Calculated properties

Q: What does r2SCAN meta-GGA give for Ta at the Σ9 (221)[1-10] symmetric tilt grain boundary in fcc Cu (substituting for Cu 0.5 Å from the boundary plane, one solute atom per 0.77 nm²) (remark: this method missed its lab check)?
A: The impurity segregation energy with respect to the substitutional position in bulk Cu (negative = attractive) is 0.22 eV.